{"formula": "NbVMoSi2", "sg": "Cmmm", "xc": "PET-MAD-S 1.6 (machine-learned potential)", "transverse elastic wave velocity in the polycrystal [km/s]": 3.872, "θD from the mean sound velocity [K]": 525.5}